First-principles data

formula  space group  case  functional  remark  result
Sr2ScReO6  No. 225  -  GGA-PBEsol  doubtful  spin polarisation near the Fermi level 20.57 %; largest atomic spin magnetic moment 0.413 μ_B
TiZrBi2Br2  -  sheet  MS2  -  spin polarisation near the Fermi level 20.16 %; largest atomic spin magnetic moment 0.427 μ_B
beta-H2CoO2  -  -1.5% biaxial strain in the (0001) plane  r²SCAN  -  spin polarisation near the Fermi level -100 %; largest atomic spin magnetic moment 2.703 μ_B
CeCuSn  No. 186  on the lattice of CeAgSn  GGA-PBEsol  -  spin polarisation near the Fermi level 89.92 %; largest atomic spin magnetic moment 0.826 μ_B
Lu2TiAlO6  No. 225  -  GGA-PBEsol  -  spin polarisation near the Fermi level 50.18 %; largest atomic spin magnetic moment 0.411 μ_B
Sr2RuNbO6  P4/mmm  -1% uniaxial strain along [110]  GGA-PBE  doubtful  spin polarisation near the Fermi level -43.69 %
RuNbO4  No. 119  -  RPBE  doubtful  spin polarisation near the Fermi level -38.34 %; largest atomic spin magnetic moment 0.294 μ_B
Pb2TiMoO6  No. 225  -  GGA-PBE  doubtful  spin polarisation near the Fermi level 18.75 %; largest atomic spin magnetic moment 0.478 μ_B
vanadium ditelluride  -  isolated sheet  GGA-PBEsol  -  spin polarisation near the Fermi level -23.06 %
cubic perovskite barium ruthenate  -  -  optB86b-vdW  -  spin polarisation near the Fermi level 2.08 %
Fe2CoNi  P4/mmm  -  GGA-PBEsol  doubtful  spin polarisation near the Fermi level -37.44 %
Mn2FePtNi12  Pmmm  -2% biaxial strain in the (010) plane  GGA-PBEsol  -  spin polarisation near the Fermi level -23.15 %; largest atomic spin magnetic moment 3.135 μ_B; average in-plane normal stress (+ tensile, − compressive) -6.098 GPa
Fe4GeSi3  No. 146  -  GGA-PBE  doubtful  spin polarisation near the Fermi level -46.18 %
Li6CoBi2  P-62m  -  LDA  -  spin polarisation near the Fermi level -49.72 %; largest atomic spin magnetic moment 1.227 μ_B
spinel tricobalt tetraselenide  -  -  GGA-PBE  doubtful  spin polarisation near the Fermi level -4.14 %; largest atomic spin magnetic moment 0.165 μ_B
Sr2RuTiO6  P4/mmm  at 8 GPa  GGA-PBE  doubtful  spin polarisation near the Fermi level 20.90 %; largest atomic spin magnetic moment 0.453 μ_B
RhCu  No. 194  -  r2SCAN+rVV10  doubtful  spin polarisation near the Fermi level -43.61 %; largest atomic spin magnetic moment 0.424 μ_B
NbCoAl2  P4/mmm  -  WC  doubtful  spin polarisation near the Fermi level -18.70 %; largest atomic spin magnetic moment 0.438 μ_B
Sr3TiRuO7  No. 107  -  GGA-PBE  -  spin polarisation near the Fermi level 4.60 %
La2MoN2O2  No. 187  at 10 GPa  LAK  doubtful  spin polarisation near the Fermi level 13.00 %
MnNiAg2  No. 123  on the lattice of MnNiZn2  LDA  doubtful  spin polarisation near the Fermi level 8.35 %
Lu2MnAlO6  No. 123  on the lattice of La2MnAlO6  LDA  -  spin polarisation near the Fermi level -66.79 %
SrBeTiPb2  P4/nmm  -  MS2  -  spin polarisation near the Fermi level 11.64 %
CrTaNb2N4  No. 166  on the lattice of TiTaNb2N4  GGA-PBEsol  -  spin polarisation near the Fermi level 7.54 %
MgCu2O3  No. 44  -  GGA-PBE  doubtful  spin polarisation near the Fermi level -42.04 %
CoPdGeSi  Pmm2  on the lattice of CoNiGeSi  MS2  doubtful  spin polarisation near the Fermi level -36.07 %
SrNiOS  Pmmm  -  r²SCAN  doubtful  spin polarisation near the Fermi level -38.20 %; largest atomic spin magnetic moment 1.049 μ_B
VSnSe4  -  isolated sheet, -2% uniaxial strain in its plane, at right angles to a shortest lattice vector  GGA-PBE  doubtful  spin polarisation near the Fermi level 53.26 %; largest atomic spin magnetic moment 0.861 μ_B
spinel Mg2VO4  -  spins ferromagnetic  r²SCAN  -  spin polarisation near the Fermi level 100 %; largest atomic spin magnetic moment 1.023 μ_B
Mn3Co6Ga2Ge  No. 164  -  LDA  doubtful: the average over energy may be far from the value at the Fermi level itself, and can even change the other way  spin polarisation near the Fermi level 56.45 %
MoSn2S6  No. 12  -3.6% biaxial strain in the (001) plane  LDA  doubtful: the run may have ended in a false, metastable or unconverged electronic or spin state  spin polarisation near the Fermi level 5.44 %; largest atomic spin magnetic moment 0.131 μ_B
BaSrRu2O6  No. 123  -4.5% biaxial strain in the (001) plane, other dimensions held  WC  doubtful  spin polarisation near the Fermi level 7.18 %; largest atomic spin magnetic moment 0.799 μ_B